Computed values

Crystal	Symmetry	Theory	Mean atomic volume [Å^3/atom]
ordered CaBr3.5Cl0.5	P1	PET-MAD-S 1.6 (machine-learned potential)	31.0